Ba2PbOsO6 (Fm-3m) (pressure: 3 GPa) was studied in DFT (PBE), where its density of states within about 0.2 eV of the Fermi level equals 0.491 states/eV per atom, its spin polarisation near the Fermi level equals 91.20 % and its largest spin moment on one atom equals 1.318 μB.

HfZrN2 (P-6m2) ((0001) biaxial strain, ε = +2.4%) was studied in DFT (PBEsol), where its density of states within about 0.2 eV of the Fermi level equals 0.244 states/eV per atom, its energy relative to the unstrained cell equals 24.38 meV/atom and its mean in-plane stress, positive in tension equals 14.08 GPa.